- amorphous HfO2 with 6.7 OH per nm², after adsorbing 6.7 HCl per nm², 1.20 nm² cell: r2SCAN+rVV10 (remark: a rebuilt layer, which a real surface needn't reach; from a provisional projection; one patch of a glass that a learned potential made) mean ICOHP of the intact back bonds to Hf before the modification (surface O bonded to 1 H of the added atoms) -4.21 eV, mean ICOHP of the intact back bonds to Hf after the modification (surface O bonded to 1 H of the added atoms) -2.93 eV